Task: estimate the PET-OMat-S (machine-learned potential) result for a neutral V vacancy in HfTa4VC4 [R-3m] (40-atom cell, from the pure elements).
Answer: formation energy 4.7 eV

Q: What does BEEF-vdW give for a neutral Pd-on-In antisite (next to 3 Au and 6 Pd) in PdNiAuIn2 [P3m1] (30-atom cell, from the pure elements) (remark: doubtful: it includes the strain energy of another functional's geometry)?
A: The formation energy is 0.4 eV.

Task: estimate the SOGGA result for neutral antisite Hf on the Al sublattice (site 1 of 4) in Al₈WHf₃ [#8] (36-atom simulation cell, with respect to the elemental phases) (remark: doubtful: it includes the strain energy of another functional's geometry).
Answer: formation energy 1.1 eV

Q: What does MACE-MPA-0 (machine-learned potential) give for a neutral Rh vacancy (site 3 of 3) in Sr2Rh5Ge4 [Fmmm] (33-atom cell, from the pure elements)?
A: The formation energy is 1.3 eV.

Task: estimate the PET-OMAD-S (machine-learned potential) result for neutral antisite In on the Ag sublattice in In₅AgCa₂ [#139] (32-atom simulation cell, with respect to the elemental phases).
Answer: formation energy -0.5 eV

Q: What does DFT-HSE06 give for a neutral B interstitial in Zn₄Ba₃Ge₂ [#12] (27-atom simulation cell, with respect to the elemental phases) (remark: doubtful: it includes the strain energy of another functional's geometry)?
A: The formation energy is 2.0 eV.

Task: estimate the PET-OMat-S (machine-learned potential) result for a neutral Cu vacancy in BiCu₂Sc₂ [#127] (30-atom simulation cell, with respect to the elemental phases) (remark: doubtful: it relaxed to a cell whose proportions differ from the given one's by over 8%).
Answer: formation energy 0.6 eV

Q: What does DFT-r2SCAN give for neutral antisite Al on the Cr sublattice in AlGa₂CrO₆ [#146] (40-atom simulation cell, with respect to the elemental phases) (remark: doubtful)?
A: The formation energy is -2.2 eV.

Q: What does DFT-HSE06 give for a neutral P vacancy in MgCa₂PAs [#36] (30-atom simulation cell, with respect to the elemental phases) (remark: doubtful: it includes the strain energy of another functional's geometry)?
A: The formation energy is 4.0 eV.

Q: What does DFT-PBEsol give for a neutral N vacancy (site 6 of 6) in InSc₄YN₆ [#156] (36-atom simulation cell, with respect to the elemental phases)?
A: The formation energy is 1.7 eV.

Q: What does DFT-PBEsol give for a neutral Ir vacancy in CuIrSc₂ [#123] (32-atom simulation cell, with respect to the elemental phases)?
A: The formation energy is 2.5 eV.

Q: What does DFT (LDA) give for neutral antisite Ge on the Ni sublattice (next to 2 Ge, 4 Ni and 4 Si) in Ni₃GeSi₂ [#11] (24-atom simulation cell, with respect to the elemental phases) (remark: doubtful: it includes the strain energy of another functional's geometry)?
A: The formation energy is 3.2 eV.

Q: What does DFT-PBEsol give for a neutral H interstitial in Ga₆Sr [#123] (28-atom cell, Sr-rich growth conditions)?
A: The formation energy is 1.3 eV.

Q: What does r2SCAN+SOC give for a neutral N vacancy in SnCaN₂ [#122] (32-atom simulation cell, with respect to the elemental phases) (remark: doubtful: it includes the strain energy of another functional's geometry)?
A: The formation energy is 1.9 eV.

Q: What does rMS-RPBEl give for neutral antisite Ga on the As sublattice (site 2 of 2) in GaIn₆P₅As₂ [#8] (42-atom simulation cell, with respect to the elemental phases) (remark: doubtful: it includes the strain energy of another functional's geometry)?
A: The formation energy is 1.8 eV.

Task: estimate the DFT-HSE06 result for a neutral Ar interstitial in AlCaAsO [#186] (32-atom simulation cell, with respect to the elemental phases) (remark: doubtful: it includes the strain energy of another functional's geometry).
Answer: formation energy 4.1 eV

Task: estimate the r2SCAN+rVV10 result for neutral antisite Ni on the Cd sublattice in CdNi₄Lu [#216] (24-atom simulation cell, with respect to the elemental phases).
Answer: formation energy 1.0 eV

Q: What does N12 give for a neutral In vacancy (12-fold site) in In₅CoHf [#123] (28-atom simulation cell, with respect to the elemental phases) (remark: doubtful: it includes the strain energy of another functional's geometry)?
A: The formation energy is 0.7 eV.

Task: estimate the r2SCAN+D3(BJ)+SOC result for a neutral Zn vacancy (next to 2 Se and 2 Te) in Zn₄SSe₂Te [#38] (32-atom simulation cell, with respect to the elemental phases).
Answer: formation energy 2.4 eV

Task: estimate the DFT-r2SCAN result for neutral interstitial Y in Ir₄YGe₆ [#121] (33-atom simulation cell, with respect to the elemental phases) (remark: doubtful).
Answer: formation energy 1.0 eV

Task: estimate the DFT-HSE06 result for neutral antisite Al on the Sb sublattice (site 5 of 6) in AlGa₄InSb₆ [#6] (24-atom simulation cell, with respect to the elemental phases) (remark: doubtful: it includes the strain energy of another functional's geometry).
Answer: formation energy 2.0 eV

Task: estimate the r2SCAN-L result for neutral antisite Mg on the Al sublattice (4-fold site) in Al₃MgSr [#119] (45-atom simulation cell, with respect to the elemental phases) (remark: doubtful: it includes the strain energy of another functional's geometry).
Answer: formation energy 0.3 eV

Task: estimate the DFT-HSE06 result for neutral interstitial P in Ga₆InP₇ [#44] (28-atom simulation cell, with respect to the elemental phases) (remark: doubtful: it includes the strain energy of another functional's geometry).
Answer: formation energy 3.7 eV

Q: What does rVV10 give for neutral antisite S on the Se sublattice (site 3 of 3) in In₈Te₃Se₃S₂ [#6] (32-atom simulation cell, with respect to the elemental phases)?
A: The formation energy is -0.2 eV.